{"formula": "aluminum nitride (AlN)", "case": "Zr at the Al position paired with O at the N position, charge 0, spin 1, about Cs symmetry, nucleus: Al with 4 N at 1.84 to 1.90 Å, 3.26 Å from the atom with the most spin, mean of 2 alike", "xc": "r2SCAN on HSE06 geometries", "remark": "the ground state is unsure", "net spin on the atom (in its Voronoi cell) [electrons]": 0.012}
{"formula": "amorphous In-Ga-Zn oxide (In:Ga:Zn = 2:1:3)", "case": "Zn atom (bonded to 4 O; 2.80 Å from the defect) at interstitial H (charge -1; as H on metal; nearest metals Zn at 1.6 Å, Zn at 1.7 Å, Zn at 2.8 Å, Zn at 2.8 Å and Ga at 3.0 Å)", "xc": "LAK on r2SCAN geometries", "remark": "such values missed their lab check; a learned potential made the glass; usually not the lowest form at this charge", "quadrupole coupling C_Q of ⁶⁷Zn [MHz]": 24.3}
{"formula": "reaction RuCp2* → Ru(cyclo[CCHCHCHCH])(Cp)* + H* on Ru(10-15) precovered with 1.8 (Cp) per nm²", "case": "1.69 nm² cell", "xc": "optB88-vdW//rev-vdW-DF2", "remark": "the same calculation in rev-vdW-DF2 missed its lab check on clean surfaces' barriers", "energy of the transition state relative to the gas-phase reactant [eV]": -2.06}
{"formula": "α-cristobalite SiO2(101) slab terminated by 2.4 Me3SiO and 2.4 OH groups per nm² of surface", "case": "C atom (in C5H5F3O2; bonded to O and 2 C, and to C of the surface) of reacted trifluoroacetylacetone (enol) (turned into C6H8F3O2 (with CH3 from the slab, on Si)), coverage 0.61 per nm²", "xc": "HSE06 ΔSCF on r2SCAN+rVV10 geometries", "remark": "its lab check passed, but had no case like this; one of several forms of this termination; other products may be lower", "core-level C 1s binding energy (from the vacuum level of the adsorbate-free surface, calibrated to one measured line) [eV]": 292.20}
{"formula": "zircon (ZrSiO4)", "case": "Ir at the Si position", "xc": "hybrid DFT (HSE06)", "emission width at 300 K (hole capture at charge -1) [eV]": 0.64}
{"formula": "hydroxylated rutile SnO2(110) with 4.7 terminal and 4.7 bridging OH groups per nm²", "case": "reaction O-H* + AlMe3 → O-AlMe2* + CH4 (first ligand exchange), 1.29 nm² cell", "xc": "r2SCAN+rVV10", "remark": "this method missed its lab check on barriers; other bonds change too; sensitive to the slab's thickness", "activation barrier (from the adsorbed state) [eV]": 0.10, "transition-state energy (relative to the separated reactants) [eV]": -1.25, "reverse barrier (from the adsorbed products) [eV]": 1.95, "overall barrier (largest rise from any state to a later one, desorption included) [eV]": 0.20}
{"formula": "θ-aluminum oxide", "sg": "C2/m, #12", "case": "Si at the Al position paired with Hf at the Al position, charge -1, spin 1/2, on the Al site with 4 O at a mean 1.77 Å and the Al site with 6 O at a mean 1.93 Å, about Cs symmetry, nucleus: Al with 6 O at 1.78 to 1.98 Å, 3.08 Å from the atom with the most spin, mean of 2 alike", "xc": "r2SCAN on HSE06 geometries", "quadrupole coupling eQVzz/h of ²⁷Al [MHz]": -5.56, "net spin on the atom (in its Voronoi cell) [electrons]": 0.008}
{"formula": "aqueous cleavage of the Si-O bond of Si(OH)-O at a corner of the cube Si8O12, whose other corners bear H (a cluster model of SiO2) by HF with H3O⁺", "case": "3 further explicit waters, etchant at 1 mol/L, its parts already together, associative path", "xc": "ωB97M-V/SMD//B3LYP-D4", "remark": "this method missed its lab check", "gas-phase electronic part of the Gibbs energy barrier at 25 °C [kJ/mol]": 22.4, "continuum solvation part of the Gibbs energy barrier at 25 °C [kJ/mol]": -23.9, "zero-point part of the Gibbs energy barrier at 25 °C [kJ/mol]": 14.2, "thermal enthalpy part of the Gibbs energy barrier at 25 °C [kJ/mol]": -0.7, "entropic (-TΔS) part of the Gibbs energy barrier at 25 °C [kJ/mol]": 59.5}
{"formula": "H2* dissociation to 2 H* on Al3Sc(111) (Al/Sc termination, 4.3 N(CH3)2/nm² precoverage)", "case": "1.16 nm² cell", "xc": "harmonic transition-state theory on rev-vdW-DF2", "remark": "this method missed its lab check on clean surfaces' barriers", "log10 of the forward rate constant in s⁻¹ (200 °C)": 8.0, "log10 of the forward rate constant in s⁻¹ (300 °C)": 8.7, "log10 of the forward rate constant in s⁻¹ (400 °C)": 9.3, "log10 of the backward rate constant in s⁻¹ (300 °C, per site at unit coverages)": 6.5, "log10 of the reaction probability per collision from the gas (300 °C, if the layer doesn't block it)": -3.3}
{"formula": "vapor-phase conversion of RuH2(O)F2 and AlH3 into RuH3(O)F and AlH2F by exchange of ligands", "xc": "ωB97M-V//ωB97X-D3(BJ)", "remark": "not checked against measurements; a species has a lower, rearranged form", "reaction enthalpy at 298 K [kJ/mol]": -221.2, "Gibbs energy of reaction at 100 °C and 1 bar [kJ/mol]": -226.3, "Gibbs energy of reaction at 200 °C and 1 bar [kJ/mol]": -227.5, "Gibbs energy of reaction at 300 °C and 1 bar [kJ/mol]": -228.7, "Gibbs energy of reaction at 400 °C and 1 bar [kJ/mol]": -229.8}
{"formula": "otherwise H-covered Si(001)-2×1 with unrebonded SB steps", "case": "reaction SiCl3* + H* → SiCl2* + HCl(g) (elimination from an adsorbed fragment; the group's Cl leaves with the other site's H) at two neighbouring atoms of a step's edge (Si-SiCl3 and Si-H), 4.73 nm² cell", "xc": "r2SCAN+rVV10", "remark": "the path's product lies well above the lowest", "zero-point correction to the reaction energy (to the separated products) [eV]": -0.09}
{"formula": "interstitial K in amorphous Ta50N32O18", "case": "relaxed from the largest voids, mean over sites", "xc": "DFT (r2SCAN)", "remark": "a learned potential made the glass", "Bader charge of K (at the easiest hop's saddle) [e]": 0.74, "Bader volume of K (at the easiest hop's saddle) [Å³]": 14.9, "magnetic moment of K (at the easiest hop's saddle) [μB]": 0, "distance from K to its nearest atom (at the easiest hop's saddle) [Å]": 2.31}
{"formula": "4H-SiC", "sg": "P63mc", "case": "P on Si's site next to vanadium (V, which isn't a vacancy) on Si's site, 4H polytype, charge +1, spin 1/2, on the quasi-cubic site of Si and the quasi-cubic site of Si, about C1 symmetry, nucleus: V with 4 C at 1.95 to 2.00 Å, part of the defect and with the most spin", "xc": "hybrid DFT (HSE06)", "net spin on the atom (in its Voronoi cell) [electrons]": 1.019, "net s spin on the atom (in its PAW sphere) [electrons]": 0.009, "net d spin on the atom (in its PAW sphere) [electrons]": 0.992}
{"formula": "7.6×10²⁰ cm⁻³ Pb-doped SiC (polytype 3C, F-43m, Si-site dopant fraction 1.56%)", "case": "periodic array of neutral dopants, at the undoped r2SCAN lattice, no spin-orbit coupling", "xc": "LAK on r2SCAN geometries", "remark": "not checked against measurements", "number of free carriers per dopant in the host's bands": 0.00}
{"formula": "hydroxylated monoclinic ZrO2(-111) surface (4.5 bridging OH/nm²)", "case": "Cl atom (in CH3AlCl; bonded to Al, and to Zr of the surface) of the adsorbed product of the step O-H* + AlMe2Cl → O-AlMeCl* + CH4, coverage 0.75 per nm²", "xc": "r2SCAN ΔSCF on r2SCAN+rVV10 geometries", "remark": "its lab check passed, but had no case like this; the product may have lower forms", "core-level Cl 2p3/2 binding energy (from the vacuum level of the adsorbate-free surface, calibrated to one measured line) [eV]": 204.01}
{"formula": "a shorted capacitor of polar (Pca21) Hf0.5Zr0.5O2 (001) between Ti-ended TiN(111) electrodes", "case": "8 cation planes thick, ordered alloy, rock-salt TiN strained to fit the film, abrupt single-domain model, polarization counted from cubic fluorite, with W in place of the metal of the electrode's first plane at its top interface, polarized away from the top interface, at the interface that the polarization points away from", "xc": "r2SCAN+rVV10", "remark": "not checked against measurements; the film became distorted at an interface", "areal density of contacts from the film's Hf to the electrode's W [per nm²]": 13.9, "shortest length of contacts from the film's Hf to the electrode's W [Å]": 2.92, "mean length of contacts from the film's Hf to the electrode's W [Å]": 3.42}
{"formula": "(011) twin boundary of MnP-structure NiSi doped with O on an interstitial site", "case": "one solute atom per 0.66 nm²", "xc": "RPBE", "remark": "not checked against measurements", "segregation energy from its most stable form, which pushes one Ni off its site into an interstice, in bulk NiSi (negative if bound) (most stable site) [eV]": -0.43}
{"formula": "wurtzite beryllia", "sg": "P6_3mc, #186", "case": "Hf_i diffusion, path: the lowest for long-range travel within one plane, charge +4", "xc": "DFT (r2SCAN)", "remark": "a rival form or path lies close; not checked against measurements", "lowest principal value of the saddle's elastic dipole less the ground state's orientation average (positive if it expands the crystal) [eV]": -16.7, "middle principal value of the saddle's elastic dipole less the ground state's orientation average (positive if it expands the crystal) [eV]": 0.8, "highest principal value of the saddle's elastic dipole less the ground state's orientation average (positive if it expands the crystal) [eV]": 21.8}
{"formula": "cubic BN (F-43m) with C on 6.25% of the N sites (5.3×10²¹ cm⁻³)", "case": "periodic array of neutral dopants, at the undoped r2SCAN lattice, no spin-orbit coupling", "xc": "HSE06 on r2SCAN geometries", "remark": "this method missed its lab check", "optical effective mass (undoped host with as many holes in rigid bands) [m_e]": 0.738, "unscreened plasma energy (undoped host with as many holes in rigid bands) [eV]": 3.15}
{"formula": "h-BN", "sg": "P63/mmc", "case": "Al on B's site next to Be on B's site, at the measured lattice, charge +1, spin 1, about C1 symmetry, nucleus: N with 2 B at 1.42 Å and 1 Be at 1.55 Å, 2.54 Å from the atom with the most spin", "xc": "hybrid DFT (HSE06)", "isotropic ¹⁴N hyperfine coupling a [MHz]": 5.47, "axial ¹⁴N hyperfine coupling b (A∥ = a + 2b) [MHz]": 3.27, "quadrupole coupling eQVzz/h of ¹⁴N [MHz]": -1.85, "field-gradient asymmetry η": 0.64, "net spin on the atom (in its Voronoi cell) [electrons]": 0.133, "net s spin on the atom (in its PAW sphere) [electrons]": 0.006}
{"formula": "amorphous In-Ga-O with In:Ga = 1:1", "case": "O atom (bonded to 1 In and 2 Ga at 1.86 to 2.03 Å), defect-free, quenched sample 8", "xc": "HSE06 on r2SCAN geometries", "remark": "such values missed their lab check; a learned potential made the glass", "quadrupole coupling C_Q of ¹⁷O [MHz]": 4.38}
{"formula": "Hf-doped MgZnO2 (Pmc2₁) with 3.12% of the Zn sites replaced by Hf (6.6×10²⁰ cm⁻³)", "case": "ordered alloy, periodic array of neutral dopants, at the undoped r2SCAN lattice, no spin-orbit coupling", "xc": "TASK on r2SCAN geometries", "remark": "not checked against measurements", "computed mean energy of the impurity band in the gap (above the valence band edge) [eV]": 3.56, "computed bottom of the impurity band in the gap (above the valence band edge) [eV]": 3.35, "computed top of the impurity band in the gap (above the valence band edge) [eV]": 3.62, "filling of the impurity band in the gap [%]": 100, "share on Hf of the impurity band in the gap [%]": 3, "share on Hf's neighbors of the impurity band in the gap [%]": 1}
{"formula": "bare Mo(110)", "case": "O atom (in C11H10Co2O5; bonded to C) of the adsorbed product of the step CCTBA → CO* + C11H10Co2O5* (CCTBA dissociates at its Co-C bond), coverage 0.89 per nm²", "xc": "r2SCAN on r2SCAN+rVV10 geometries", "remark": "the product may have lower forms", "Bader charge of O (ground state) [e]": -1.15}
{"formula": "GaN(10-10), with one OH on each top Ga and one H on each top N, after adsorbing 4.1 HCl per nm²", "case": "0.99 nm² cell", "xc": "r2SCAN+rVV10", "remark": "a rebuilt layer, which a real surface needn't reach; from a provisional projection", "mean H-N ICOHP (added H bonded to 1 N) [eV]": -9.35, "mean H-N bond order ICOBI (added H bonded to 1 N)": 0.82}
{"formula": "reaction Hf(NH2)Cp2Cl2* → HfCp2(NH)Cl2* + H* on Hf/N-terminated HfN(100)", "xc": "RPBE//rev-vdW-DF2", "remark": "this method puts whole depositions too far uphill; an adsorbate's ring lies on the surface, and has nearly left its metal", "reaction energy (each species adsorbed separately) [eV]": -0.49}
{"formula": "S diffusion along the Σ13 (320)[001] symmetric tilt grain boundary in fcc Cu", "xc": "RPBE", "remark": "the same calculation in r2SCAN missed its lab check", "migration barrier of the pair of substitutional S and a vacancy on Cu sites (along [001]) [eV]": 0.57, "migration barrier of the pair of substitutional S and a vacancy on Cu sites (along [2-30]) [eV]": 1.08}
{"formula": "ZrN", "sg": "Fm-3m", "case": "K migration by the vacancy mechanism, on Zr's site, paired with a vacancy of Zr", "xc": "DFT (r2SCAN)", "remark": "not checked against measurements", "solute-vacancy binding energy (positive if they attract) [eV]": 0.01}
{"formula": "vapor-phase ZrF4(C2H4) splitting into neutral ZrF4 and C2H4 fragments", "xc": "CCSD(T)//ωB97X-D3(BJ)", "remark": "not checked against measurements", "bond dissociation energy at 0 K [eV]": 0.31}
{"formula": "amorphous In-Ga-Zn-O (In:Ga:Zn = 2:1:2)", "case": "O atom (of a hydroxyl; neighbours In at 2.07 Å (which has 6 O), In at 2.17 Å (5 O); H at 0.979 Å; 0.98 Å from the defect) at interstitial H (charge +1; as a hydroxyl; nearest metals In at 2.5 Å, In at 2.5 Å, In at 2.7 Å, Zn at 3.0 Å and In at 3.3 Å)", "xc": "LAK ΔSCF on r2SCAN geometries", "remark": "a learned potential made the glass; without the cell's charged background, about 0.2 eV higher per unit of positive charge", "core-level O 1s binding-energy shift (relative to its element's mean in the defect-free film) [eV]": 1.21}
{"formula": "reaction IrCl(CO)3* → Ir(CO)3* + Cl* on Al/Ir-terminated IrAl(110) precovered with 5.9 Cl per nm²", "case": "1.02 nm² cell", "xc": "r2SCAN+rVV10//rev-vdW-DF2", "remark": "the same calculation in rev-vdW-DF2 missed its lab check on clean surfaces' barriers; the layer rearranges into a higher form than its reference, and a lower one may exist; an adsorbed state may be short-lived; the barrier may be far too high, as the top wasn't joined to the reactant; no saddle, as the path falls straight to the products", "energy of the proposed path's top above the adsorbed reactant [eV]": 0.54}
{"formula": "Sn ad-cluster of 3 atoms on Ag(111)", "case": "lowest form found, unreacted with the surface", "xc": "DFT (PBEsol)", "remark": "the same calculation in r2SCAN+rVV10 missed its lab check; the program warned about an electronic state", "binding energy per atom against free atoms (positive if bound) [eV]": 3.70}
{"formula": "extra hydrogen atom in an interstitial position near the Al2O3/SiC(0001) boundary (4H polytype)", "case": "5.1 Å into the 4H-SiC from interface 2, the C face, (000-1), of 4H-SiC against Al2O3, bonded to 1 C + 1 Si at charge +1, bonded to 3 Si at charge -1", "xc": "DFT (r2SCAN)", "remark": "one site in one model; a metastable level in HSE06; the same calculation in HSE06 missed its lab check", "transition level above valence band of 4H-SiC (+1/0) [eV]": 1.76, "transition level above valence band of 4H-SiC (0/-1) [eV]": 0.94}